{"compound": "Mg4Ag2Au4InGa", "space_group": "P2/m", "method": "PBEsol", "average DOS within approximately ±0.4 eV of the Fermi level [states/eV per atom]": 0.253}
{"compound": "Nb4WMo3", "space_group": "P4/mmm", "method": "PBEsol", "average DOS within approximately ±0.4 eV of the Fermi level [states/eV per atom]": 0.676}
{"compound": "CoPt12Li3", "space_group": "P4/mmm", "method": "r2SCAN", "average DOS within approximately ±0.4 eV of the Fermi level [states/eV per atom]": 0.630, "spin polarization near the Fermi level [%]": -8.74, "largest atomic spin magnetic moment [μB]": 2.240}
{"compound": "CuInSbSe4", "space_group": "Imma", "method": "LDA+U", "average DOS within approximately ±0.4 eV of the Fermi level [states/eV per atom]": 0.366}
{"compound": "Ta2WNbSe8", "space_group": "P-6m2", "method": "LDA", "average DOS within approximately ±0.4 eV of the Fermi level [states/eV per atom]": 0.550}
{"compound": "Ir4SiGe", "space_group": "Pmn21", "system": "strained +3.6% in shear between [100] and [001]", "method": "r2SCAN+SOC", "average DOS within approximately ±0.4 eV of the Fermi level [states/eV per atom]": 0.491}
{"compound": "CoNi12Li3", "space_group": "P4/mmm", "method": "HSE06", "average DOS within approximately ±0.4 eV of the Fermi level [states/eV per atom]": 0.346, "spin polarization near the Fermi level [%]": -40.74, "largest atomic spin magnetic moment [μB]": 2.355}
{"compound": "La8As2Te4SeS", "space_group": "C2/m", "method": "PBEsol", "average DOS within approximately ±0.4 eV of the Fermi level [states/eV per atom]": 0.492, "arithmetic mean of the Voigt and Reuss shear moduli [GPa]": 34.85, "Hill Young's modulus EH [GPa]": 89.33, "Poisson's ratio (Voigt–Reuss–Hill average)": 0.282, "speed of sound (longitudinal, polycrystalline) [km s⁻¹]": 4.184, "polycrystalline shear wave velocity [km s⁻¹]": 2.306}